Simulation summary

Within RPBE//rev-vdW-DF2, the reaction Al(CH3)* → Al* + CH3* on Al/Rh-terminated RhAl(110) precovered with 5.9 P per nm² (periodic surface cell of 1.01 square nanometres) (remark: this method puts whole depositions too far uphill; the surface itself rearranges) is found to have a reaction energy (each species adsorbed separately) of 0.14 eV.
Within optB88-vdW//rev-vdW-DF2, CF_ads → C_ads + F_ads on Ru(0001) (I precoverage = 5.9 nm⁻²) (periodic surface cell of 1.02 square nanometres) (remark: not checked against measurements) is found to have a reaction energy (each species adsorbed separately) of -0.20 eV.
SiBr(CH3)2* dissociation to Si(CH3)2* + Br* at the (110) surface of tungsten was studied in optB88-vdW//rev-vdW-DF2 (remark: not checked against measurements), where its reaction energy (each species adsorbed separately) equals -2.88 eV.
the decomposition of chemisorbed or physisorbed CH3C(CH2)CH3 to surface-bound CH3C(CH)CH3 and H on Al/Ru-terminated RuAl(110) was studied in optB88-vdW//rev-vdW-DF2 (remark: not checked against measurements), where its reaction energy (each species adsorbed separately) equals -0.09 eV.
Within r2SCAN+rVV10, the reaction Sn-O + HCl → Sn-Cl + H-O of one molecule with one Sn-O bond in amorphous SnO2 (at one 2.22 Å bond picked as typical, with the attacked Sn bonded to 7 O, and the leaving O to 3 Sn at angles of 113° and 139° to the bond) (remark: this method missed its lab check on reaction energies; a learned potential made the glass; other bonds change too; the search is unsure in glasses with a metal; the molecule falls apart with no barrier; the attacked bond doesn't fully break) is found to have a reaction energy (from the free gas and the empty glass, negative if favourable) of 2.09 eV.
the surface reaction Si(CH3)2* → SiCH3* + CH3* on θ-phase CuAl2(101) (Al/Cu termination) was studied in rev-vdW-DF2 (remark: not checked against measurements), where its reaction energy (each species adsorbed separately) equals 0.18 eV.
Within rev-vdW-DF2//r2SCAN+rVV10, the reaction Mg (adatom) + Ga (top layer) → Mg (top layer) + Ga (adatom) (an adatom's exchange into the top layer) on adsorbate-free GaP(110) (1.25 nm² simulation cell) (remark: not checked against measurements) is found to have a reaction energy of -0.01 eV.
Within rev-vdW-DF2, the decomposition of chemisorbed or physisorbed CH3CH2CH2CH2 to surface-bound CH3CH2CH2CH and H on Co/Si-terminated CoSi2(110) (remark: not checked against measurements) is found to have a reaction energy (each species adsorbed separately) of 0.00 eV.
Within rev-vdW-DF2, the reaction N2H4* → 2 NH2* on Mo(110) precovered with 1.1 PhMe per nm² (periodic surface cell of 1.75 square nanometres) (remark: not checked against measurements) is found to have a reaction energy (each species adsorbed separately) of -2.69 eV.
Within r2SCAN+rVV10, the reaction O-InMe2* → O-In(CH2)* + CH4 (hydrogen transfer between ligands; following O-H* + InMe3 → O-InMe2* + CH4; the grafted In is bonded to one O and one OH of the surface) on SiO2(101) surface (α-cristobalite) bearing 4.9 OH/nm² as single silanols (1.63 nm² simulation cell) (remark: not checked against measurements) is found to have a reaction energy (to the separated products, at the best site found) of 2.54 eV.
Within RPBE//rev-vdW-DF2, the HfSi(210) surface reaction SiHI3* → SiI3* + H* (Si-terminated slab, cell edges b < c < a) (remark: not checked against measurements; an adsorbate has partly split) is found to have a reaction energy (each species adsorbed separately) of -0.42 eV.
CH3CH2CHC* dissociation to CH3CHCHC* + H* at the (100) surface of rhodium was studied in r2SCAN+rVV10//rev-vdW-DF2 (remark: not checked against measurements), where its reaction energy (each species adsorbed separately) equals -0.27 eV.
Within RPBE//rev-vdW-DF2, the reaction NH3* + O* → NH2* + OH* on Si-terminated Mo5Si3(110) (remark: not checked against measurements) is found to have a reaction energy (each species adsorbed separately) of -0.16 eV.
Within RPBE//rev-vdW-DF2, the reaction CHCHC* → CHC* + CH* on Ni-terminated δ-Ni2Si(100) (axes b < a < c) precovered with 15.3 Si per nm² (periodic surface cell of 1.05 square nanometres) (remark: not checked against measurements) is found to have a reaction energy (each species adsorbed separately) of -0.09 eV.
Within RPBE//rev-vdW-DF2, the reaction H2* + F* → HF* + H* on Si-terminated ZrSi2(021) (axes c < a < b) (remark: not checked against measurements) is found to have a reaction energy (each species adsorbed separately) of 0.54 eV.
the reaction CoCp(CO)2* + O* → Co(CO)2* + cyclo[CH(O)CHCHCHCH]* on Co(0001) was studied in RPBE//rev-vdW-DF2 (remark: this method puts whole depositions too far uphill), where its reaction energy (each species adsorbed separately) equals 1.34 eV.
The etch step (*NH)2(*O)Si(OH) + HF(g) + NH3(g) → (*NH)(*O)SiF(OH) + *NH2 + NH3(g) (HF breaking the Si-N back bond, with NH3 as the proton's relay) on amorphous Si2N2O with NH2, OH and NH surface densities of 1.7, 3.4 and 3.4 nm⁻², respectively (Si site with initial bond lengths Si-O 1.62, 1.66 Å and Si-N 1.70, 1.73 Å, breaking the 1.73 Å bond, 1.18 nm² cell) was studied in rev-vdW-DF2//r2SCAN+rVV10 (remark: not checked against measurements; its edge-sharing tetrahedra may be unusually reactive; one patch of a glass that a learned potential made; one site of one small amorphous model; the surface is metastable, as it has a lower form), where its reaction energy (from the separated reactants to the separated products) equals -1.07 eV, its reaction energy (from the separated reactants to the adsorbed products, before desorption) equals -1.24 eV and its desorption energy of the gaseous product equals 0.17 eV.
Within r2SCAN+rVV10//rev-vdW-DF2, Al(C2H5)2* + NiCl2* -> Al(C2H5)2Cl* + NiCl* on Al-terminated NiAl (100) (remark: this method puts whole depositions too far uphill) is found to have a reaction energy (each species adsorbed separately) of 0.21 eV.
Within HSE06-D3(BJ)//r2SCAN+rVV10, the ligand transfer F* + TiCl4 → Cl* + TiFCl3, which hands Cl to a top Al atom (originally bonded to 3 O and 3 F; already with 1 Cl in place of as many F) on fluorinated α-phase Al2O3(0001) with 15.3 F per square nanometre (in-plane supercell area: 1.37 nm2) (remark: not checked against measurements; a surface atom is also pulled from its site) is found to have a reaction energy (from the separated reactants to the adsorbed products, before desorption) of 1.50 eV.
Within rev-vdW-DF2//r2SCAN+rVV10, the reaction C2H5* → H* + C2H4(g) (β-hydride elimination; the group's β H atom goes to a surface Al atom that is two bonds from its site) at two neighbouring top atoms (Al-C2H5 and Al-H) on otherwise H-terminated AlN(0001) (H on 3 of every 4 surface atoms, 1.00 nm² slab cell) (remark: not checked against measurements) is found to have a reaction energy (to the separated products) of 1.87 eV, a reaction energy (to the adsorbed products, before desorption) of 0.90 eV and a desorption energy of the gaseous product of 0.97 eV.
the surface reaction Ni(CH2CHCH2)2* + O* ⟶ Ni(CH2CHCH2)* + CH2CHCH2O* on the Ni(111) slab was studied in optB88-vdW//rev-vdW-DF2 (remark: this method puts whole depositions too far uphill), where its reaction energy (each species adsorbed separately) equals 0.39 eV.
The reaction GaCl(g) + NH2* → NH(GaHCl)* (insertion in a surface bond) at a surface In atom on otherwise H-terminated InN(0001) (75% H coverage of the top-layer atoms, H bonded to a neighbouring In, lateral cell area 1.30 nm²) was studied in r2SCAN+rVV10 (remark: not checked against measurements; other bonds change too; the surface rearranged as it relaxed), where its reaction energy (from the separated reactants to the product) equals -1.25 eV.
the dissociation of adsorbed OH into adsorbed H and O on Hf/N-terminated HfN(100) was studied in RPBE//rev-vdW-DF2 (remark: not checked against measurements), where its reaction energy (each species adsorbed separately) equals -0.01 eV.
The etch step (*Si)2(*SiCl)Si• + Cl2(g) → (*Si)2(*SiCl)SiCl + Cl(g) (the dangling bond taking Cl from Cl2) on (2×1)-reconstructed Si(100) surface with each dimer atom capped by a single Cl (lateral cell size: 1.18 nm²) was studied in RPBE//r2SCAN+rVV10 (remark: not checked against measurements; a state is metallic, and so sensitive to the k-mesh; the by-product is still bonded; without the halogen atom's spin-orbit coupling), where its reaction energy (from the separated reactants to the adsorbed products, before desorption) equals -1.67 eV.